a hydrogen-like model (on r2SCAN+rVV10's band mass) run on Cd₂F₆Hg (P6̄, #174), Hᵢ center (remark: a hydrogen-like estimate) finished: HSE06 ionization energy of the deepest defect level, measured from the nearer band edge = 0.02 eV, EC − ED of interstitial hydrogen (HSE06) = 0.02 eV
the study of a defect in HSE06 (with r2SCAN+rVV10's lattice and size correction) run on MoS₈W₃ (P6̄m2, #187), F_S center finished: HSE06 ionization energy of the deepest defect level, measured from the nearer band edge = 0.36 eV, F donor level below the conduction band minimum (HSE06) = 0.85 eV
a hydrogen-like model (on r2SCAN+rVV10's band mass) run on Bi₃InS₆ (R3m, #160), Hf_Bi center (remark: a hydrogen-like estimate) finished: HSE06 ionization energy of the deepest defect level, measured from the nearer band edge = 0.00 eV, Hf donor level below the conduction band minimum (HSE06) = 0.00 eV